First-principles data

Q: What does PBEsol give for the (001) surface of rock-salt InN in Fm-3m (7.0 Å film)?
A: The average distance from each atom to its closest neighbor is 2.307 Å, the geometric slab thickness excluding atomic radii is 4.620 Å and the separation of the closest pair of atoms is 2.303 Å.

Q: What does PBE give for a (10-10)-oriented surface of wurtzite gallium(III) antimonide (7.6-Å-thick slab)?
A: The average distance from each atom to its closest neighbor is 2.652 Å, the geometric slab thickness excluding atomic radii is 5.679 Å and the separation of the closest pair of atoms is 2.618 Å.

Q: What does PBE give for a (001)-oriented surface of monoclinic IrCoSi2 in P21, monoclinic (13.9-Å-thick slab)?
A: The average distance from each atom to its closest neighbor is 2.364 Å, the geometric slab thickness excluding atomic radii is 12.19 Å and the separation of the closest pair of atoms is 2.297 Å.

Q: What does PBEsol give for a (11-20)-oriented surface of trigonal tin monocarbide in P3m1, trigonal (3.5-Å-thick slab)?
A: The average distance from each atom to its closest neighbor is 1.845 Å, the geometric slab thickness excluding atomic radii is 2.573 Å and the separation of the closest pair of atoms is 1.274 Å.